DFT-r2SCAN run on a-InGaZnO4 at a low density of 5.24 g/cm³, In atom (bonded to 5 O; 3.56 Å from the defect) at interstitial H (charge -1; as H on metal; nearest metals Zn at 1.6 Å, Zn at 1.7 Å, Ga at 3.0 Å, In at 3.1 Å and Zn at 3.1 Å) (remark: not checked against measurements; a learned potential made the glass; usually not the lowest form at this charge; includes a lasting rearrangement of the glass; without the cell's charged background, about 0.2 eV higher per unit of positive charge; with the core hole its sign may differ) finished: initial-state In 1s binding-energy shift (relative to its element's mean in the defect-free film) = -0.75 eV, initial-state In 1s binding-energy shift (relative to the same atom without the defect) = -0.18 eV